DFT results

* H (interstitial) at a grain boundary in RuAl (CsCl prototype, symmetric tilt, Σ5 (210)[001]), 0.84 solute atoms per nm²: r2SCAN nearest-neighbor H-Ru distance (shortest) 1.88 Å, segregation-induced normal expansion of the grain boundary, relative to the undecorated boundary 0.01 Å